r2SCAN run on ScHfZrN3 (Imm2, #44) finished: density = 8.47 g/cm³, energy above competing phases = 13 meV/atom, cohesive energy = 7.13 eV/atom, states at Fermi level = 0.25 per eV per atom
r2SCAN run on V2MoC3 (P-6m2, #187) finished: density = 6.82 g/cm³, energy above competing phases = 137 meV/atom, cohesive energy = 6.62 eV/atom, states at Fermi level = 0.50 per eV per atom
r2SCAN run on Si(BO3)F (R3, #146) finished: density = 1.88 g/cm³, energy above competing phases = 34 meV/atom, cohesive energy = 6.25 eV/atom
r2SCAN run on francium hydride (Pm-3m, #221) finished: density = 6.09 g/cm³